Calculated properties

compound  space group  system  method  result
SnPtGe  F-43m  -  r²SCAN  modulus of rigidity (G) 19 GPa; tensile modulus 55 GPa
TiAlN₂  R-3m  -  r²SCAN  ρ 4.79 g/cm3; formation energy with respect to competing phases 216 meV/atom; cohesive energy 6.03 eV/atom; DOS at the Fermi level 0.32 per eV per atom
Al₂₃GdGeSi₅O₄₈  Pm  -  HSE06  calculated VBM–CBM gap 6.11 eV
V₁₁Hf₃C₁₂  R-3  -  r²SCAN  incompressibility 233 GPa
Hg2Be2AuAlTe6  C2  -  r2SCAN+rVV10  incompressibility 53 GPa
Ni2Pt  P2/m  -  r²SCAN  formation energy per atom -0.09 eV/atom
ordered NaHf₀.₇₅Ti₂.₂₅N₄  Pm  -  r²SCAN  modulus of rigidity (G) 111 GPa; tensile modulus 275 GPa
Al₂Sr₃Si₃O₁₂  Ia-3d  -  PBEsol, at the ground state's structure  estimated E_C − E_5d(Ce³⁺) 1.10 eV
CsTaTeO6  Imma  elements: metals  r²SCAN  formation energy E_f of the most favorable swap defect between two different elements 0.16 eV
W₂B₃  P6₃/mmc  -  r²SCAN  formation energy per atom -0.17 eV/atom
K₂TiO₄  Pbcn  -  r²SCAN  separation between the STH level and the top of the valence band 2.91 eV; self-trapping energy of the hole polaron 1.42 eV
TcBi₁₅O₈Se₁₆  P4mm  -  HSE06  calculated VBM–CBM gap 1.05 eV
Ga₇Co₈Ge₅  P3m1  -  r²SCAN  atomic volume 13.3 Å³/atom
Li₅SbTe  I4₁md  -  r2SCAN+rVV10  calculated minimum direct energy gap 1.71 eV
Lu₈Si₄O₂₁  P1  -  r²SCAN  incompressibility 108 GPa
Zn₂HgSi₃As₆  I2₁2₁2₁  -  r²SCAN  magnetic moment 0.00 μB/atom